crystal & symmetry & theory & lowest Γ-point phonon frequency excluding acoustic modes (imaginary reported as negative) [1/cm] \\
\hline
Ru$_{2}$IrSi$_{3}$ & No. 123 & PBEsol & 84.70 \\